Calculated properties

Calculations on the recoil ejection of HfF from the surface of initially bare monoclinic HfO2(-111), then modified (O replaced by 2 F: 0.8 per nm²) (kick along the outward normal to the group HfF as a whole with ligands that it shared with its neighbours, which has 6 Hf-O and 2 F-Hf bonds to the surface and whose Hf lies 1.59 Å below the highest atom, 1.31 nm² cell at 0 K, one trajectory after a recoil of 22.75 eV, the departing fragment being the kicked atoms with any ligands that hung on them, less any that have broken away) with r2SCAN molecular dynamics (remark: may be off, as the trajectory didn't conserve energy well) yield an out-of-plane kinetic energy of the departing fragment at 12.67 fs of 20.84 eV, an out-of-plane kinetic energy of the departing fragment at 22.8 fs of 18.30 eV, an out-of-plane kinetic energy of the departing fragment at 35.78 fs of 14.93 eV, an out-of-plane kinetic energy of the departing fragment at 49.22 fs of 12.00 eV, an out-of-plane kinetic energy of the departing fragment at 64.9 fs of 9.76 eV and an out-of-plane kinetic energy of the departing fragment at 82.01 fs of 7.30 eV.